Compound; Space group; Functional; Result
BaSr₂Zn₃O₆; C2; MACE-MPA-0 (machine-learned potential); "Hill shear modulus 29.13 GPa; Young's modulus E in the Hill approximation 78.16 GPa; VRH Poisson's ratio 0.342; vL (polycrystal) 4.879 km/s; transverse sound velocity vt of the polycrystalline aggregate 2.392 km/s; ΘD (elastic) 314.6 K"
GeSc₂S₄; C2/m; PET-MAD-S 1.6 (machine-learned potential); "Hill shear modulus 34.75 GPa; Young's modulus E in the Hill approximation 86.53 GPa; VRH Poisson's ratio 0.245; vL (polycrystal) 5.669 km/s; transverse sound velocity vt of the polycrystalline aggregate 3.295 km/s; ΘD (elastic) 391.1 K"
BeCP₂; I-42d; PBEsol; "Hill shear modulus 17.40 GPa; Young's modulus E in the Hill approximation 46.04 GPa; elastic stiffness constant C11 44.42 GPa; elastic stiffness constant C12 22.88 GPa; elastic stiffness constant C13 46.86 GPa"
MgZrTe2; P63/mmc; PBEsol; "Hill shear modulus 36.04 GPa; Young's modulus E in the Hill approximation 92.14 GPa; elastic stiffness constant C11 102.0 GPa; elastic stiffness constant C12 42.52 GPa; elastic stiffness constant C13 55.29 GPa"
1T-hafnium diselenide; P-3m1; rev-vdW-DF2; "Hill shear modulus 25.10 GPa; Young's modulus E in the Hill approximation 60.64 GPa; elastic stiffness constant C11 118.1 GPa; elastic stiffness constant C12 23.35 GPa; elastic stiffness constant C13 8.58 GPa"